Simulation summary

pristine anatase TiO2(101), ordered monolayer of the amine C10H6F17N (R-NH2 → RNH2*, R = 1H,1H,2H,2H-perfluorodecyl), 3.45 molecules/nm², 2 per cell
functional: rev-vdW-DF2
number of gauche dihedrals in the tail chains: 0 per cell
mean number of adsorbate–substrate bonds: 1 per molecule
mean bond length between adsorbate N and surface Ti: 2.31 Å

(100) face of bare copper, ordered monolayer of the phosphonic acid C10H6F17O3P (R-PO(OH)2 → RPO3H* + ½ H2, R = 1H,1H,2H,2H-perfluorodecyl), 3.16 molecules/nm², 1 per cell
functional: rev-vdW-DF2
number of gauche dihedrals in the tail chains: 0 per cell
mean number of adsorbate–substrate bonds: 3 per molecule
mean bond length between adsorbate O and surface Cu: 2.11 Å

bare monoclinic HfO2(-111), ordered monolayer of the phosphonic acid C8H19O3P (R-PO(OH)2 → RPO3H* + H*, R = octyl, H* on a surface anion), 2.29 molecules per nm², 1 per cell
functional: rev-vdW-DF2
remark: protons moved, so the layer isn't quite the equation's product
number of gauche dihedrals in the tail chains: 0 per cell
mean number of adsorbate–substrate bonds: 3 per molecule
mean bond length between adsorbate O and surface Hf: 2.16 Å

(110) face of bare molybdenum, ordered monolayer of the alkyne C10H18 (R-C≡CH → RCC* + ½ H2, R = octyl), 3.58 molecules/nm², 1 per cell
functional: rev-vdW-DF2
number of gauche dihedrals in the tail chains: 0 per cell
mean number of adsorbate–substrate bonds: 6 per molecule
mean bond length between adsorbate C and surface Mo: 2.21 Å

clean TiN(100), ordered monolayer of the sulfonic acid C12H26O3S (R-SO3H → RSO3* + ½ H2, R = dodecyl), 4.48 molecules/nm², 2 per cell
functional: rev-vdW-DF2
number of gauche dihedrals in the tail chains: 0 per cell
mean number of adsorbate–substrate bonds: 2 per molecule
mean bond length between adsorbate O and surface Ti: 2.08 Å

alpha-phase Al2O3 with a clean exposed (0001) plane, ordered monolayer of the alcohol C4H10O (R-OH → RO* + H*, R = butyl, H* on a surface anion), 3.41 molecules/nm², 2 per cell
functional: rev-vdW-DF2
remark: protons moved, so the layer isn't quite the equation's product; a surface atom has sunk, which raises the work function, and another form may be as low
number of gauche dihedrals in the tail chains: 0 per cell
mean number of adsorbate–substrate bonds: 1 per molecule
mean bond length between adsorbate O and surface Al: 1.81 Å

(110) face of bare tungsten, ordered monolayer of the phosphonic acid C12H27O3P (R-PO(OH)2 → RPO3* + H2, R = dodecyl), 4.04 molecules/nm², 2 per cell
functional: rev-vdW-DF2
number of gauche dihedrals in the tail chains: 0 per cell
mean number of adsorbate–substrate bonds: 3 per molecule
mean bond length between adsorbate O and surface W: 2.06 Å

(0001) face of bare ruthenium, ordered monolayer of the sulfonic acid C12H26O3S (R-SO3H → RSO3* + ½ H2, R = dodecyl), 3.17 molecules/nm², 1 per cell
functional: rev-vdW-DF2
number of gauche dihedrals in the tail chains: 0 per cell
mean number of adsorbate–substrate bonds: 3 per molecule
mean bond length between adsorbate O and surface Ru: 2.21 Å